Relaxed structures from a DFT study of interstitial H near the interface of Si2N2O on Si(001)

They can include metastable forms and reference structures, such as a clean host or a free molecule. Learned potentials proposed many of the starting structures, and made any amorphous part.

A periodic cell (H9N50O25Si161, charge +1), relaxed in r2SCAN:
245
Lattice="11.5491 0 0 0 11.5491 0 -0.0578 0.2343 28.0609" pbc="T T T"
O 7.353 7.475 0.103
N 11.329 0.229 0.168
N 3.524 3.49 0.243
Si 9.479 3.913 0.72
Si 6.535 11.454 0.656
Si 1.366 0.307 0.919
Si 5.893 7.629 0.863
Si 1.348 7.771 0.901
Si 9.694 0.095 0.982
Si 5.214 3.692 1.025
Si 10.466 7.811 0.987
Si 2.002 4.056 1.16
Si 5.801 1.75 2.133
Si 9.62 5.875 2.078
Si 5.959 9.636 2.103
Si 1.895 9.794 2.051
Si 9.519 2.064 2.242
Si 5.609 5.733 2.226
Si 9.753 9.676 2.252
Si 1.694 2.079 2.406
Si 1.909 6.009 2.386
Si 3.897 9.755 3.382
Si 3.805 1.921 3.513
Si 7.664 5.825 3.472
Si 7.628 1.993 3.6
Si 11.459 5.789 3.612
Si 7.786 9.621 3.572
Si 0.085 9.753 3.621
Si 11.363 2.071 3.728
Si 3.822 5.926 3.701
Si 3.83 3.888 4.887
Si 7.67 3.941 4.907
Si 7.686 7.716 4.928
Si 11.529 7.778 4.929
Si 3.865 7.898 4.923
Si 3.825 11.584 4.896
Si 7.696 11.582 4.915
Si 11.518 0.094 5
Si 11.473 3.959 5.057
Si 1.921 0.076 6.3
Si 5.758 0.064 6.262
Si 9.584 0.058 6.329
Si 1.922 3.898 6.282
Si 5.744 3.94 6.261
Si 9.54 3.937 6.346
Si 1.922 7.789 6.279
Si 5.768 7.804 6.307
Si 9.604 7.757 6.311
Si 5.76 2.01 7.616
Si 1.938 5.831 7.619
Si 5.734 5.845 7.645
Si 1.921 1.999 7.659
Si 9.58 1.997 7.672
Si 9.585 5.843 7.696
Si 1.897 9.702 7.661
Si 5.76 9.727 7.669
Si 9.58 9.688 7.687
Si 3.846 2.025 9
Si 7.656 2.008 9.019
Si 11.528 2.002 9.002
Si 0.009 5.802 8.988
Si 3.821 5.82 9.02
Si 7.649 5.836 9.034
Si -0.02 9.695 9.025
Si 3.828 9.718 9.025
Si 7.659 9.727 9.056
Si 0.004 7.724 10.325
Si 3.824 7.757 10.336
Si -0.018 0.096 10.369
Si 3.836 0.129 10.371
Si 7.659 0.121 10.412
Si -0.005 3.9 10.402
Si 3.817 3.906 10.422
Si 7.661 3.903 10.418
Si 7.645 7.769 10.36
Si 9.613 7.729 11.638
Si 9.613 0.107 11.731
Si 1.913 0.166 11.727
Si 5.721 7.727 11.71
Si 1.916 7.76 11.696
Si 5.727 0.129 11.777
Si 1.894 3.899 11.819
Si 5.734 3.882 11.796
Si 9.612 3.893 11.766
Si 9.624 9.655 12.949
Si 1.905 9.743 12.955
Si 5.696 9.677 12.989
Si 5.748 5.816 13.118
Si 1.922 5.872 13.117
Si 9.574 5.86 13.06
Si 9.657 1.982 13.181
Si 1.889 1.997 13.265
Si 5.721 2.011 13.259
Si 7.668 9.54 14.206
Si 3.772 9.698 14.339
Si 0 9.825 14.279
Si 11.492 5.991 14.39
Si 7.734 1.938 14.53
Si 3.851 5.801 14.51
Si 7.678 5.775 14.472
Si 3.789 1.986 14.71
Si 11.516 2.039 14.693
Si 7.661 11.366 15.594
Si 7.599 7.747 15.734
Si 3.778 7.803 15.719
Si -0.02 7.996 15.666
Si 0 4.188 15.848
Si 7.822 3.887 15.906
Si 3.797 11.442 15.909
Si 11.437 11.492 15.94
Si 3.806 4.003 16.086
Si 9.558 8.218 16.907
Si 5.846 10.689 16.891
Si 1.855 7.866 17.078
Si 5.65 8.175 17.062
Si 5.895 3.671 17.224
Si 9.367 11.116 17.166
Si 9.739 4.414 17.324
Si 1.798 4.643 17.323
Si 1.825 11.103 17.252
O 9.291 1.008 17.999
N 1.69 6.303 18.026
N 1.905 9.445 17.98
N 9.104 9.586 18.054
N 6.083 2.193 18.262
H 10.081 3.345 18.287
O 5.317 7.269 18.435
O 1.49 3.507 18.491
Si 9.768 6.576 18.46
N 1.93 0.658 18.6
N 6.305 4.693 18.625
Si 6.155 0.494 18.717
N 8.259 7.148 19.092
Si 1.725 2.202 19.411
Si 5.501 5.978 19.422
Si 8.849 1.458 19.48
Si 6.64 3.263 19.504
Si 8.299 8.843 19.474
N 11.021 7.043 19.642
N 4.856 11.21 19.598
Si 3.315 0.343 19.703
Si 1.115 6.555 19.675
Si 1.655 9.454 19.682
N 7.498 0.474 19.869
H 7.919 6.667 19.919
O 6.815 9.379 19.931
N 3.369 2.051 19.963
N 8.24 3.015 19.967
N 4.106 5.138 20.002
O 0.078 9.656 20.035
N 2.106 7.909 20.34
O 10.118 1.163 20.448
N 2.52 10.63 20.605
Si 4.115 3.413 20.657
Si 10.845 8.398 20.717
Si 5.507 10.005 20.736
O 5.707 3.118 20.846
N 1.338 5.311 20.779
O 6.269 6.469 20.835
N 0.804 2.482 20.934
N 9.226 8.783 20.943
Si 2.995 5.471 21.245
N 4.724 8.587 21.435
Si 7.49 0.331 21.582
Si 10.842 2.064 21.587
Si 8.428 3.264 21.68
O 10.041 3.492 21.792
Si 1.335 3.898 21.768
Si 3.071 8.128 21.806
N 3.054 3.874 21.881
N 6.023 11.127 21.979
H 7.687 4.435 22.127
Si 5.907 7.451 22.104
O -0.025 8.184 22.186
Si 2.415 10.776 22.276
N 8.706 10.973 22.338
N 8.029 1.767 22.487
N 3.041 6.58 22.525
Si 8.681 9.289 22.479
O 3.601 11.728 22.735
N 7.167 8.469 22.753
O 1.066 11.414 22.849
N 2.586 9.257 22.989
Si 5.131 0.313 23.206
N 10.744 1.42 23.217
Si 9.127 0.714 23.402
N 5.169 2.026 23.38
H 6.042 2.536 23.373
N 0.795 4.256 23.424
N 5.372 6.387 23.469
H 6.776 8.822 23.628
Si 11.093 8.068 23.741
Si 0.798 1.079 23.885
O 7.932 6.037 23.877
N 10.519 6.493 23.94
N 9.732 9.122 23.916
N 2.187 2.122 23.959
Si 3.769 5.974 23.988
Si 3.86 2.603 24.264
Si 11.301 5.091 24.407
N 3.488 4.31 24.454
Si 6.51 5.97 24.619
Si 2.184 9.356 24.64
Si 1.877 3.68 24.651
Si 9.199 5.937 24.828
N 0.877 8.202 24.844
N 5.407 11.341 24.804
N 8.516 11.563 24.905
N 9.863 4.344 25.017
H 1.76 10.685 24.963
H 5.231 10.392 25.106
O 6.499 4.475 25.255
Si 9.205 10.032 25.277
N 3.21 6.761 25.43
O 0.569 0.728 25.462
O 3.446 9.288 25.738
O 6.428 7.118 25.781
N 4.112 2.052 25.948
N 0.671 5.513 25.862
Si 1.506 6.973 25.872
Si 5.417 0.956 26.053
N 6.851 1.95 26.143
O 8.079 9.192 26.116
O 8.91 6.679 26.247
N 9.783 1.733 26.333
N 1.62 3.229 26.334
O 10.414 10.489 26.281
Si 8.248 0.972 26.362
Si 9.746 3.426 26.443
Si 10.971 0.474 26.542
Si 6.867 3.615 26.6
Si 7.699 7.706 26.604
Si 3.542 7.941 26.653
Si 2.892 2.349 27.069
Si 0.766 4.412 27.246
N 8.358 3.882 27.362
N 1.98 7.655 27.395
O 5.436 11.646 27.448
O 5.79 4.212 27.625
H 3.615 4.436 27.573
H 10.011 8.187 27.635
N 10.772 3.973 27.698
O 4.703 8.006 27.742
O 2.435 1.005 27.842
N 8.131 0.278 28

A periodic cell (H9N50O25Si161, charge -1), relaxed in r2SCAN:
245
Lattice="11.5491 0 0 0 11.5491 0 -0.0578 0.2343 28.0609" pbc="T T T"
O 4.588 8.182 0.036
O 7.26 7.511 0.1
N 11.335 0.245 0.175
N 3.5 3.359 0.369
Si 9.492 3.924 0.709
Si 6.549 11.536 0.693
Si 1.396 0.342 0.892
Si 5.092 3.737 0.948
Si 1.404 7.745 0.86
Si 9.71 0.118 0.986
Si 5.85 7.751 0.952
Si 10.501 7.816 0.983
Si 2.067 4.044 1.138
Si 1.932 9.801 2.005
Si 5.814 1.85 2.133
Si 9.624 5.887 2.075
Si 5.583 5.762 2.19
Si 6.028 9.722 2.18
Si 9.532 2.081 2.255
Si 9.783 9.69 2.25
Si 1.675 2.101 2.41
Si 1.93 5.995 2.371
Si 7.644 5.839 3.445
Si 3.918 9.786 3.381
Si 3.805 1.935 3.499
Si 7.635 2.017 3.605
Si 11.478 5.792 3.596
Si 7.843 9.666 3.619
Si 0.129 9.761 3.599
Si 11.367 2.059 3.745
Si 3.832 5.944 3.701
Si 3.83 0.062 4.895
Si 7.729 0.072 4.944
Si 3.835 3.899 4.879
Si 7.682 3.967 4.904
Si 7.697 7.725 4.92
Si -0.006 7.785 4.912
Si 3.874 7.918 4.915
Si 11.526 0.086 5.007
Si 11.482 3.965 5.051
Si 1.931 0.089 6.304
Si 5.766 0.078 6.261
Si 1.931 3.911 6.278
Si 5.75 3.953 6.253
Si 9.551 3.955 6.344
Si 1.932 7.802 6.272
Si 5.777 7.819 6.3
Si 9.617 7.765 6.303
Si 9.606 0.072 6.354
Si 5.768 2.025 7.613
Si 1.944 5.844 7.616
Si 5.741 5.858 7.639
Si 1.925 2.014 7.659
Si 9.597 2.018 7.68
Si 9.598 5.857 7.697
Si 1.902 9.712 7.659
Si 5.768 9.739 7.666
Si 9.586 9.691 7.691
Si -0.01 2.018 9.01
Si 3.853 2.036 8.997
Si 7.663 2.018 9.017
Si 0.019 5.814 8.99
Si 3.828 5.831 9.017
Si 7.655 5.847 9.03
Si -0.013 9.701 9.027
Si 3.834 9.726 9.022
Si 7.663 9.732 9.057
Si 0.009 7.734 10.33
Si 3.829 7.766 10.336
Si -0.013 0.104 10.368
Si 3.839 0.137 10.368
Si 7.662 0.129 10.41
Si 0.002 3.914 10.408
Si 3.822 3.916 10.42
Si 7.665 3.914 10.415
Si 7.647 7.776 10.363
Si 9.615 7.736 11.64
Si 9.616 0.111 11.727
Si 1.916 0.172 11.728
Si 5.723 7.734 11.713
Si 1.922 7.767 11.701
Si 5.729 0.134 11.776
Si 1.901 3.907 11.823
Si 5.738 3.889 11.795
Si 9.614 3.901 11.765
Si 9.622 9.663 12.95
Si 5.694 9.684 12.993
Si 1.906 9.75 12.959
Si 5.747 5.822 13.119
Si 1.925 5.879 13.121
Si 9.575 5.865 13.06
Si 9.657 1.984 13.175
Si 1.892 2.003 13.267
Si 5.721 2.015 13.258
Si 7.667 9.547 14.212
Si 3.771 9.705 14.346
Si -0.004 9.83 14.281
Si 11.492 5.991 14.39
Si 7.736 1.936 14.525
Si 3.853 5.804 14.517
Si 7.678 5.779 14.471
Si 3.791 1.99 14.715
Si 11.511 2.042 14.689
Si 7.655 11.37 15.604
Si 3.77 7.807 15.724
Si 7.597 7.75 15.735
Si -0.029 7.998 15.663
Si -0.008 4.186 15.847
Si 7.822 3.883 15.896
Si 3.793 11.446 15.92
Si 11.432 11.5 15.94
Si 3.809 4.006 16.094
Si 9.555 8.217 16.915
Si 5.841 10.689 16.906
Si 1.84 7.862 17.078
Si 5.646 8.167 17.063
Si 5.905 3.658 17.224
Si 9.364 11.118 17.174
Si 9.728 4.417 17.321
Si 1.788 4.623 17.324
Si 1.814 11.103 17.259
O 9.287 0.996 18.02
N 1.649 6.289 18.005
N 1.879 9.447 17.968
N 9.101 9.588 18.05
N 6.086 2.187 18.259
H 10.07 3.34 18.272
O 5.31 7.231 18.41
O 1.493 3.459 18.466
Si 9.744 6.577 18.475
N 1.895 0.618 18.629
N 6.36 4.682 18.605
Si 6.137 0.491 18.738
N 8.233 7.16 19.086
Si 1.717 2.175 19.424
Si 5.498 5.933 19.393
Si 8.85 1.441 19.507
Si 6.665 3.253 19.5
Si 8.295 8.853 19.482
N 4.837 11.194 19.604
Si 3.284 0.293 19.744
Si 1.074 6.542 19.659
N 10.983 7.033 19.662
Si 1.612 9.457 19.676
N 7.477 0.487 19.888
N 4.098 5.04 19.874
H 7.876 6.682 19.909
O 6.819 9.409 19.911
N 3.366 2 19.954
N 8.261 3.01 19.972
O 0.033 9.646 20.01
N 2.063 7.898 20.272
O 10.121 1.14 20.463
Si 4.123 3.352 20.636
N 2.484 10.591 20.644
N 1.319 5.262 20.71
Si 10.824 8.399 20.745
Si 5.512 10.009 20.746
O 5.72 3.099 20.831
O 6.226 6.421 20.819
N 0.806 2.46 20.939
N 9.203 8.785 20.952
Si 2.994 5.404 21.107
N 4.734 8.572 21.343
Si 7.465 0.345 21.61
Si 10.855 2.033 21.612
Si 8.446 3.262 21.693
Si 3.088 8.092 21.691
O 10.059 3.467 21.799
Si 1.33 3.888 21.777
N 3.052 3.851 21.828
N 5.998 11.141 21.998
H 7.716 4.448 22.121
Si 5.87 7.431 22.084
O 11.5 8.226 22.21
N 3.128 6.529 22.312
N 8.685 10.979 22.338
Si 2.406 10.669 22.352
N 8.033 1.776 22.499
Si 8.64 9.294 22.489
N 7.123 8.472 22.72
O 3.581 11.667 22.745
N 2.624 9.119 22.945
O 1.068 11.326 22.923
Si 5.092 0.306 23.248
N 10.766 1.384 23.23
Si 9.132 0.707 23.415
N 5.124 2.03 23.372
H 6.009 2.521 23.381
N 0.781 4.282 23.412
N 5.335 6.409 23.46
H 6.74 8.778 23.617
Si 11.07 8.135 23.788
Si 0.835 1.027 23.924
Si 3.679 6.011 23.872
O 7.9 6.074 23.88
N 10.496 6.536 23.945
N 9.662 9.136 23.926
N 2.176 2.14 23.963
Si 3.853 2.638 24.307
N 3.455 4.362 24.435
Si 11.287 5.129 24.404
Si 6.47 6.006 24.623
Si 1.853 3.706 24.669
Si 2.461 9.024 24.668
Si 9.172 5.972 24.831
N 0.75 8.351 24.936
H 2.186 10.459 24.903
N 5.368 11.354 24.85
N 8.5 11.584 24.908
N 9.844 4.375 25.007
N 2.905 7.042 24.979
H 5.066 10.44 25.191
O 6.499 4.512 25.258
Si 9.171 10.051 25.297
O 0.612 0.628 25.48
O 6.402 7.189 25.748
Si 1.413 7.05 25.83
O 3.742 9.091 25.809
N 0.654 5.534 25.854
N 4.13 2.12 25.973
Si 5.41 0.996 26.078
N 6.864 1.974 26.122
O 8.053 9.228 26.151
N 9.815 1.749 26.306
N 1.621 3.253 26.341
O 8.861 6.705 26.256
O 10.362 10.509 26.315
Si 8.263 1.007 26.364
Si 9.764 3.447 26.434
Si 10.987 0.47 26.547
Si 6.868 3.636 26.598
Si 7.65 7.742 26.618
Si 3.71 7.74 26.796
H 4.354 6.411 26.896
Si 2.941 2.462 27.149
Si 0.789 4.451 27.248
N 8.37 3.883 27.359
N 2.012 7.571 27.365
O 5.444 11.724 27.495
O 5.804 4.216 27.622
H 9.996 8.192 27.647
N 10.784 3.999 27.692
O 2.42 1.042 27.8
N 8.146 0.335 28.014

A periodic cell (H9N50O25Si161, charge -1), relaxed in r2SCAN:
245
Lattice="11.5491 0 0 0 11.5491 0 -0.0578 0.2343 28.0609" pbc="T T T"
O 7.344 7.487 0.098
N 11.316 0.232 0.173
N 3.499 3.276 0.351
Si 9.496 3.935 0.733
Si 6.525 11.497 0.684
Si 1.375 0.325 0.901
Si 5.078 3.717 0.92
Si 5.868 7.646 0.852
Si 1.316 7.81 0.872
Si 9.691 0.101 0.996
Si 10.446 7.812 0.992
H 3.469 6.193 1.115
Si 2.095 3.992 1.152
Si 1.874 9.809 2.04
Si 5.812 1.829 2.108
Si 9.657 5.866 2.123
Si 2.206 6.042 2.142
Si 5.951 9.65 2.102
Si 5.541 5.735 2.171
Si 9.524 2.071 2.252
Si 9.743 9.675 2.259
Si 1.665 2.075 2.418
Si 7.634 5.805 3.415
Si 3.883 9.741 3.376
Si 3.804 1.909 3.492
Si 0.058 5.776 3.518
Si 7.622 1.994 3.594
Si 7.773 9.616 3.574
Si 0.08 9.741 3.624
Si 11.355 2.054 3.749
Si 3.849 5.885 3.756
Si 3.83 3.852 4.91
Si 7.671 3.946 4.894
Si 7.685 7.685 4.899
Si 11.535 7.731 4.886
Si 3.866 7.879 4.923
Si 3.822 11.58 4.882
Si 7.692 11.582 4.91
Si 11.5 0.077 5.008
Si 11.471 3.987 5.019
Si 1.916 0.066 6.292
Si 5.752 0.056 6.256
Si 1.904 3.881 6.273
Si 5.751 3.921 6.261
Si 9.547 3.93 6.327
Si 9.614 7.746 6.277
Si 1.913 7.78 6.262
Si 5.775 7.799 6.295
Si 9.571 11.594 6.337
Si 5.764 1.999 7.618
Si 1.934 5.821 7.603
Si 5.733 5.837 7.634
Si 1.892 9.69 7.649
Si 1.909 1.989 7.654
Si 9.575 1.996 7.665
Si 9.584 5.838 7.676
Si 5.764 9.718 7.663
Si 9.572 9.667 7.677
Si 3.841 2.019 8.991
Si 7.657 1.997 9.02
Si 11.52 1.992 8.999
Si 0.006 5.798 8.974
Si 3.817 5.815 9.007
Si 7.649 5.832 9.02
Si 3.825 9.712 9.013
Si 11.523 9.688 9.015
Si 7.658 9.72 9.055
Si 0 7.718 10.317
Si 3.821 7.752 10.327
Si 3.832 0.123 10.362
Si 7.658 0.114 10.414
Si 11.524 0.087 10.364
Si -0.01 3.898 10.393
Si 3.813 3.903 10.412
Si 7.658 3.901 10.409
Si 7.641 7.761 10.355
Si 9.61 7.726 11.633
Si 9.611 0.101 11.731
Si 1.908 0.161 11.72
Si 5.716 7.724 11.704
Si 1.913 7.758 11.689
Si 5.722 0.126 11.772
Si 1.889 3.899 11.81
Si 5.73 3.882 11.787
Si 9.608 3.892 11.76
Si 9.621 9.651 12.948
Si 1.901 9.741 12.952
Si 5.69 9.675 12.985
Si 5.742 5.815 13.113
Si 1.917 5.872 13.112
Si 9.571 5.859 13.056
Si 9.653 1.982 13.176
Si 1.885 1.997 13.258
Si 5.716 2.012 13.252
Si 7.662 9.542 14.204
Si 3.768 9.7 14.337
Si -0.004 9.825 14.278
Si 11.488 5.993 14.387
Si 7.729 1.941 14.525
Si 3.846 5.804 14.508
Si 7.673 5.777 14.468
Si 3.784 1.99 14.705
Si 11.513 2.042 14.689
Si 7.654 11.369 15.591
Si 3.771 7.807 15.719
Si 7.592 7.75 15.732
Si -0.026 7.999 15.666
Si -0.003 4.192 15.848
Si 7.816 3.89 15.903
Si 3.792 11.446 15.907
Si 11.433 11.496 15.937
Si 3.801 4.007 16.086
Si 9.551 8.224 16.905
Si 5.842 10.697 16.894
Si 1.849 7.873 17.08
Si 5.644 8.181 17.061
Si 5.89 3.678 17.224
Si 9.36 11.124 17.164
Si 9.733 4.422 17.32
Si 1.793 4.651 17.326
Si 1.821 11.115 17.253
O 9.283 1.014 17.999
N 1.683 6.31 18.028
N 1.9 9.455 17.976
N 9.095 9.594 18.05
N 6.08 2.2 18.26
H 10.075 3.356 18.287
O 5.311 7.274 18.432
O 1.484 3.518 18.493
Si 9.762 6.585 18.46
N 1.926 0.675 18.595
N 6.301 4.702 18.623
Si 6.152 0.502 18.723
N 8.253 7.158 19.091
Si 1.72 2.217 19.42
Si 5.494 5.985 19.425
Si 8.846 1.466 19.483
Si 6.636 3.271 19.503
Si 8.291 8.855 19.476
N 11.014 7.051 19.639
N 4.852 11.221 19.601
Si 3.311 0.354 19.702
Si 1.109 6.561 19.683
Si 1.65 9.462 19.68
N 7.496 0.484 19.871
H 7.909 6.679 19.918
O 6.806 9.391 19.928
N 3.366 2.061 19.961
N 8.236 3.024 19.964
N 4.1 5.145 19.999
O 0.07 9.662 20.021
N 2.101 7.918 20.334
O 10.122 1.177 20.44
N 2.51 10.643 20.595
Si 4.111 3.42 20.665
Si 10.836 8.408 20.714
Si 5.504 10.018 20.749
O 5.704 3.128 20.841
N 1.331 5.321 20.786
O 6.263 6.482 20.831
N 0.801 2.498 20.937
N 9.218 8.799 20.938
Si 2.991 5.48 21.248
N 4.721 8.596 21.433
Si 7.487 0.344 21.59
Si 10.839 2.075 21.592
Si 8.425 3.274 21.682
O 10.037 3.504 21.781
Si 1.332 3.909 21.793
Si 3.067 8.136 21.806
N 3.05 3.884 21.877
N 6.02 11.143 21.984
H 7.684 4.448 22.118
Si 5.901 7.456 22.112
O -0.037 8.193 22.175
Si 2.408 10.792 22.269
N 8.708 10.988 22.335
N 8.029 1.779 22.486
N 3.048 6.59 22.521
Si 8.678 9.303 22.482
N 7.163 8.48 22.747
O 3.605 11.733 22.716
O 1.062 11.446 22.825
N 2.567 9.271 22.967
Si 5.125 0.332 23.219
N 10.74 1.433 23.213
Si 9.127 0.725 23.413
N 5.155 2.045 23.372
H 6.035 2.54 23.431
N 0.796 4.269 23.438
N 5.375 6.389 23.465
Si 11.087 8.073 23.738
H 6.799 8.79 23.65
Si 0.801 1.095 23.891
O 7.938 6.055 23.858
N 10.52 6.499 23.934
N 9.728 9.134 23.909
N 2.186 2.135 23.954
Si 3.767 5.984 24.004
Si 3.861 2.61 24.301
N 3.485 4.321 24.443
Si 11.312 5.109 24.434
Si 6.52 5.965 24.613
Si 2.175 9.368 24.626
Si 1.878 3.687 24.681
Si 9.198 5.941 24.822
N 0.872 8.212 24.818
N 5.408 11.361 24.811
H 1.738 10.696 24.932
N 8.512 11.576 24.905
N 9.868 4.355 25.02
H 5.219 10.413 25.112
O 6.543 4.465 25.224
Si 9.198 10.042 25.28
O 0.549 0.72 25.449
N 3.208 6.8 25.416
O 3.455 9.318 25.686
O 6.432 7.112 25.769
N 0.681 5.536 25.875
Si 1.509 7 25.871
N 4.109 2.062 25.958
Si 5.409 0.974 26.073
N 6.851 1.96 26.144
O 8.064 9.194 26.093
O 8.908 6.69 26.234
N 9.783 1.745 26.326
N 1.618 3.233 26.337
O 10.406 10.495 26.279
Si 8.246 0.988 26.378
Si 9.754 3.441 26.457
Si 10.967 0.484 26.552
Si 6.866 3.628 26.608
Si 7.692 7.71 26.607
Si 3.541 7.989 26.644
Si 2.926 2.409 27.144
Si 0.8 4.419 27.274
N 1.959 7.763 27.349
N 8.361 3.892 27.371
O 5.436 11.66 27.461
O 5.765 4.245 27.574
N 10.782 3.997 27.696
O 4.744 8.13 27.678
H 9.949 8.204 27.653
O 2.383 0.985 27.772
N 8.129 0.292 28.008

A periodic cell (H9N50O25Si161, charge +1), relaxed in r2SCAN:
245
Lattice="11.5491 0 0 0 11.5491 0 -0.0578 0.2343 28.0609" pbc="T T T"
O 7.363 7.468 0.101
N 11.323 0.235 0.166
N 3.496 3.342 0.35
Si 9.485 3.913 0.718
Si 6.537 11.482 0.669
Si 1.372 0.352 0.89
Si 5.101 3.696 0.92
Si 5.912 7.62 0.883
Si 9.695 0.107 0.983
Si 1.296 7.812 1.032
Si 10.426 7.815 1.002
Si 2.07 4.018 1.139
Si 5.812 1.807 2.1
Si 9.608 5.862 2.086
Si 5.963 9.645 2.096
Si 1.909 9.853 2.063
Si 9.52 2.068 2.249
Si 5.583 5.701 2.193
Si 9.744 9.691 2.259
Si 1.665 2.089 2.423
Si 1.904 5.968 2.405
Si 3.911 9.757 3.39
Si 3.809 1.922 3.484
Si 7.636 5.812 3.459
Si 7.619 1.991 3.59
Si 11.447 5.77 3.618
Si 7.777 9.619 3.579
Si 0.081 9.747 3.624
Si 11.349 2.045 3.745
Si 3.829 5.931 3.702
Si 3.827 0.051 4.888
Si 3.829 3.88 4.875
Si 7.665 3.933 4.903
Si 7.678 7.704 4.92
Si 11.528 7.766 4.928
Si 3.864 7.898 4.926
Si 7.693 11.585 4.913
Si 11.509 0.079 5.017
Si 11.467 3.941 5.063
Si 1.924 0.072 6.298
Si 5.755 0.064 6.261
Si 1.924 3.894 6.276
Si 5.739 3.938 6.255
Si 9.532 3.933 6.346
Si 9.598 7.749 6.305
Si 1.921 7.785 6.28
Si 5.767 7.803 6.308
Si 9.573 11.595 6.337
Si 5.758 2.011 7.614
Si 1.937 5.826 7.617
Si 5.732 5.842 7.643
Si 1.92 1.996 7.656
Si 9.577 1.992 7.672
Si 9.583 5.839 7.696
Si 1.896 9.7 7.66
Si 5.759 9.726 7.668
Si 9.573 9.677 7.689
Si 3.845 2.022 8.998
Si 7.654 2.005 9.019
Si 11.527 1.999 8.999
Si 0.008 5.799 8.986
Si 3.82 5.817 9.019
Si 7.647 5.833 9.033
Si 3.827 9.715 9.024
Si 11.527 9.691 9.023
Si 7.655 9.722 9.059
Si 0.004 7.721 10.323
Si 3.824 7.754 10.335
Si -0.019 0.093 10.366
Si 3.836 0.126 10.37
Si 7.658 0.118 10.412
Si -0.006 3.898 10.4
Si 3.817 3.903 10.421
Si 7.661 3.901 10.417
Si 7.642 7.764 10.362
Si 9.613 7.727 11.637
Si 9.614 0.105 11.729
Si 1.912 0.163 11.725
Si 5.72 7.723 11.712
Si 1.916 7.758 11.696
Si 5.727 0.126 11.777
Si 1.893 3.897 11.817
Si 5.734 3.879 11.795
Si 9.612 3.891 11.765
Si 9.626 9.653 12.947
Si 1.905 9.741 12.954
Si 5.696 9.674 12.989
Si 5.749 5.813 13.118
Si 1.922 5.87 13.116
Si 9.576 5.858 13.059
Si 9.659 1.98 13.18
Si 1.889 1.995 13.263
Si 5.722 2.009 13.259
Si 7.67 9.539 14.205
Si 3.772 9.697 14.338
Si 0.001 9.824 14.279
Si 11.493 5.989 14.39
Si 7.737 1.936 14.529
Si 3.852 5.799 14.509
Si 7.68 5.773 14.472
Si -0.031 2.038 14.693
Si 3.789 1.985 14.709
Si 7.664 11.364 15.592
Si 7.604 7.746 15.734
Si 3.779 7.802 15.718
Si -0.018 7.995 15.666
Si 0.003 4.187 15.849
Si 7.827 3.885 15.905
Si 3.799 11.441 15.909
Si 11.441 11.491 15.941
Si 3.808 4.002 16.085
Si 9.562 8.218 16.909
Si 5.849 10.689 16.89
Si 1.858 7.864 17.078
Si 5.653 8.177 17.057
Si 5.899 3.669 17.22
Si 9.37 11.117 17.166
Si 9.743 4.414 17.326
Si 1.801 4.641 17.323
Si 1.829 11.101 17.254
O 9.291 1.009 17.997
N 1.69 6.303 18.029
N 1.908 9.442 17.982
N 9.108 9.588 18.057
N 6.087 2.193 18.261
H 10.086 3.346 18.29
O 5.32 7.272 18.431
O 1.496 3.503 18.491
Si 9.774 6.578 18.464
N 1.934 0.651 18.606
N 6.311 4.694 18.619
Si 6.16 0.495 18.716
N 8.266 7.15 19.096
Si 1.731 2.199 19.411
Si 5.505 5.977 19.412
Si 8.852 1.46 19.478
Si 6.645 3.265 19.5
Si 8.307 8.845 19.477
N 4.862 11.21 19.6
Si 3.321 0.34 19.706
Si 1.115 6.555 19.677
N 11.024 7.049 19.651
Si 1.661 9.453 19.683
N 7.502 0.476 19.87
H 7.923 6.668 19.921
O 6.822 9.379 19.938
N 3.375 2.048 19.963
N 8.245 3.017 19.965
N 4.11 5.137 19.992
O 0.086 9.66 20.042
N 2.107 7.909 20.348
O 10.121 1.165 20.444
N 2.531 10.621 20.61
Si 4.122 3.411 20.655
Si 10.854 8.404 20.726
Si 5.514 10.009 20.739
O 5.714 3.122 20.843
N 1.336 5.309 20.778
O 6.272 6.471 20.824
N 0.81 2.479 20.933
N 9.234 8.786 20.949
Si 2.996 5.47 21.23
N 4.728 8.59 21.438
Si 7.495 0.336 21.584
Si 10.845 2.066 21.584
Si 8.432 3.267 21.678
O 10.046 3.495 21.788
Si 1.343 3.893 21.767
Si 3.078 8.129 21.809
N 3.06 3.878 21.873
N 6.029 11.129 21.984
H 7.695 4.44 22.126
Si 5.916 7.452 22.092
O -0.014 8.204 22.203
Si 2.423 10.776 22.279
N 8.711 10.978 22.341
N 8.034 1.772 22.487
N 3.049 6.575 22.516
Si 8.682 9.296 22.479
N 7.17 8.472 22.747
O 3.609 11.725 22.733
O 1.069 11.408 22.847
N 2.599 9.256 23.009
Si 5.137 0.319 23.209
N 10.749 1.422 23.211
Si 9.131 0.721 23.405
N 5.166 2.029 23.381
H 6.046 2.527 23.416
N 0.803 4.246 23.421
N 5.39 6.375 23.452
H 6.785 8.806 23.631
Si 11.083 8.081 23.751
Si 0.803 1.08 23.882
O 7.954 6.07 23.864
N 10.54 6.499 23.944
N 9.726 9.126 23.926
N 2.195 2.115 23.955
Si 3.794 5.941 23.952
Si 3.868 2.592 24.293
N 3.491 4.306 24.446
Si 11.304 5.08 24.394
Si 6.532 5.965 24.603
Si 2.169 9.391 24.646
Si 1.882 3.666 24.659
Si 9.211 5.947 24.826
N 5.414 11.354 24.808
N 0.869 8.236 24.885
N 8.515 11.572 24.907
N 9.866 4.352 25.012
H 1.765 10.725 24.955
H 5.396 10.389 25.101
O 6.55 4.47 25.223
Si 9.196 10.042 25.285
O 0.556 0.716 25.449
N 3.233 6.786 25.384
N 0.691 5.509 25.841
Si 1.526 6.947 25.78
O 6.426 7.118 25.767
O 3.354 9.314 25.831
N 4.121 2.063 25.964
Si 5.414 0.966 26.068
O 8.063 9.197 26.111
N 6.853 1.956 26.151
O 8.916 6.691 26.241
N 9.785 1.743 26.327
N 1.627 3.223 26.33
O 10.408 10.49 26.287
Si 8.249 0.984 26.369
Si 9.748 3.435 26.442
Si 10.969 0.481 26.541
Si 6.865 3.625 26.598
Si 7.696 7.707 26.6
Si 3.633 7.928 26.598
Si 2.941 2.426 27.14
Si 0.787 4.396 27.245
N 8.361 3.891 27.362
N 2.052 7.474 27.461
O 5.448 11.638 27.45
O 5.77 4.247 27.573
H 10.04 8.181 27.631
N 10.778 3.993 27.688
O 4.732 7.991 27.727
O 2.408 1.011 27.792
H 2.331 6.552 27.832
N 8.137 0.286 28.003
